Calculated properties

Crystal & System & Theory & Remark & Result \\
\hline
symmetric Σ17 [001] tilt boundary on (530) in IrAl with the CsCl structure & - & RPBE & not checked against measurements & work of separation 2.60 J/m² \\
Σ3 (55$\bar{4}$)/($\bar{1}$$\bar{1}$8)[1$\bar{1}$0] asymmetric tilt grain boundary in fcc Cu & - & RPBE & not checked against measurements & work of separation 2.00 J/m² \\
Σ59 (3 3 10)[1-10] symmetric tilt grain boundary in bcc W & - & PBEsol & not checked against measurements & work of separation 5.47 J/m² \\
the Σ53 (6-41)[11-2] symmetric tilt grain boundary in CsCl-type RuAl & - & PBEsol & not checked against measurements & work of separation 3.87 J/m² \\
the Σ13 (431)[-111] symmetric tilt grain boundary in CsCl-type RhAl & - & r²SCAN & not checked against measurements & work of separation 2.87 J/m² \\
(30$\bar{3}$5) twin boundary of MoP in its WC-type structure & - & PBEsol & not checked against measurements & work of separation 3.91 J/m² \\
Σ3 (55$\bar{1}$)/(117)[1$\bar{1}$0] asymmetric tilt grain boundary in CsCl-type NiAl & - & r²SCAN & not checked against measurements; a lower structure may exist & work of separation 3.71 J/m² \\
Σ31 (651)[-111] symmetric tilt grain boundary in fcc Al & - & PBEsol & not checked against measurements & work of separation 1.87 J/m² \\
Σ13 (320)[001] symmetric tilt grain boundary in L12 Al3Sc & - & r²SCAN & not checked against measurements; a lower structure may exist; the cut leaves faces that lie above the crystal's plain ones & work of separation 2.60 J/m² \\
the Σ39 (752)[-111] symmetric tilt grain boundary in bcc Nb & - & PBEsol & not checked against measurements & work of separation 3.89 J/m² \\
(431) twin boundary in θ-CuAl2 & - & r²SCAN & not checked against measurements & work of separation 2.09 J/m² \\
Σ19 (331)[1-10] symmetric tilt grain boundary in fluorite CoSi2 & - & r²SCAN & not checked against measurements; may include another fault beside the boundary; a lower structure may exist & work of separation 2.86 J/m² \\
fcc iridium (111) junction containing 6.9 oxygen atoms per square nanometre at the interface & layers listed bottom to top, parallel close-packed rows, the two electrodes aligned & RPBE & the same calculation in r2SCAN missed its lab check; an idealized interface & work of separation (at the weakest cut) 1.78 J/m² \\
bcc Mo(110)/S/bcc Mo(110) junction with 3.6 S atoms per nm² & stack order bottom → top, close-packed rows ∥ & r²SCAN & this method missed its lab check; an idealized interface; it has moments that may be an artifact & work of separation (at the weakest cut) 4.33 J/m² \\
symmetric [010] tilt grain boundary on the (102) plane in rutile TiO$_{2}$ & - & r²SCAN & not checked against measurements; may depend on the cell's size & work of separation 1.84 J/m² \\
7 C atoms per nm² between two hcp Ru(0001) crystals & stack order bottom → top, close-packed rows ∥ & r²SCAN & this method missed its lab check; an idealized interface & work of separation (at the weakest cut) 4.66 J/m² \\